Simulation summary

Compound  Case  Method  Remark  E_segr vs the same defect in bulk NiAl (<0 = bound) [eV]
diffusion of the interstitial C along the coincidence interface of NiAl(110) with O-terminated α-quartz SiO2(0001)  matched at 15:8 surface cells, rotated by 30°, SiO2 strained by 2.9% and 0.8%  r2SCAN meta-GGA  this method missed its lab check; an idealized interface; some host atoms leave their sites in the lowest form  -2.45